Computed values

Q: What does PW91 give for GeSi3O8 (space group Pmmm) (remark: doubtful: it includes the strain energy of another functional's geometry)?
A: The energy per atom referenced to the Immm atomic arrangement is 7.197 meV/atom.